Ir$_2$WTiY [I$\bar{4}$m2] | HSE06 (remark: doubtful: it includes the strain energy of another functional's geometry) | formation energy -0.7 eV per atom
GaCu$_2$BTe$_2$Se$_2$ [C2] | PBEsol+D3(BJ) | formation energy -0.1 eV per atom
CuZr$_2$Mg [P4mm] | WC | formation energy -0.1 eV per atom
LiInK$_2$TeSe [I2$_1$2$_1$2$_1$] | r²SCAN | formation energy -0.9 eV per atom
Ga$_2$Te$_2$S$_3$ [C2/m] | SevenNet-0+D3(BJ) (machine-learned potential) | formation energy -0.4 eV per atom
SrHfF6 [R-3m] | MS0 | formation energy -3.9 eV per atom
ZrAuCu2 [Pmm2] | PBEsol | formation energy -0.2 eV per atom
Au$_2$RbCs [P4/mmm] | r2SCAN+D3(BJ) | formation energy -0.3 eV per atom
Ga$_2$Cu$_4$Y [I4/mmm] | PET-OMat-S (machine-learned potential) | formation energy -0.3 eV per atom
SrBa$_2$NSb [P4/mmm] | PET-MAD-S 1.6+D3(BJ) (machine-learned potential) | formation energy -1.1 eV per atom
monoclinic WNbTe₄ [Cm] | HSE06 (remark: doubtful: it includes the strain energy of another functional's geometry) | formation energy -0.3 eV per atom
BaSeBr [Immm] | WC (remark: doubtful: it includes the strain energy of another functional's geometry) | formation energy -1.9 eV per atom
Ge$_6$S$_2$Se$_3$Te [C2/m] | PET-OMat-S (machine-learned potential) | formation energy -0.2 eV per atom
Sn$_2$ZnMg$_3$O$_8$ [R$\bar{3}$m] | PBEsol+D3 (remark: doubtful: it includes the strain energy of another functional's geometry) | formation energy -2.2 eV per atom
Mg2Cd2SeS3 [Imm2] | HSE06 | formation energy -1.1 eV per atom
Ca$_3$BaSi$_8$ [R32] | MACE-MPA-0 (machine-learned potential) | formation energy -0.3 eV per atom
Mn$_2$Pb$_2$S$_3$Te [Pm] | HSE06 | formation energy -0.7 eV per atom
ThNa$_2$Br$_3$Cl$_3$ [P31m] | PET-OMat-S+D3(BJ) (machine-learned potential) | formation energy -2.1 eV per atom
Ga$_3$P$_2$As [Pmn2$_1$] | PBEsol | formation energy -0.4 eV per atom
Al$_2$GaP$_3$ [P31m] | TPSS (remark: doubtful: it includes the strain energy of another functional's geometry) | formation energy -0.6 eV per atom
PbHfGe$_2$O$_8$ [P2/m] | PBEsol | formation energy -1.9 eV per atom
K$_3$Br$_2$Cl [Cmcm] | LDA (remark: doubtful: it includes the strain energy of another functional's geometry) | formation energy -2.0 eV per atom
Pd$_2$ZrHf$_3$ [P4mm] | LDA (remark: doubtful: it includes the strain energy of another functional's geometry) | formation energy -0.5 eV per atom
TaNi3Al2 [P4/mmm] | PBEsol | formation energy -0.5 eV per atom
Pt$_3$Rh [Pmmm] | r2SCAN-L | formation energy 0.0 eV per atom
Zn$_6$S$_5$Te [P3m1] | PBEsol | formation energy -0.7 eV per atom
Ag3CuNi2Sn2 [Amm2] | HSE06 (remark: doubtful: it includes the strain energy of another functional's geometry) | formation energy 0.1 eV per atom
Ta2VC [P63/mmc] | SevenNet-0 (machine-learned potential) | formation energy -0.3 eV per atom
Rb$_2$K$_2$SeTe [R3m] | mBEEF | formation energy -1.2 eV per atom
BaCd3Se4 [P63/mmc] | HSE06 | formation energy -1.0 eV per atom
ZrTiSn [P4/nmm] | PBEsol | formation energy -0.5 eV per atom
LaYAuZn [F-43m] | LDA | formation energy -0.5 eV per atom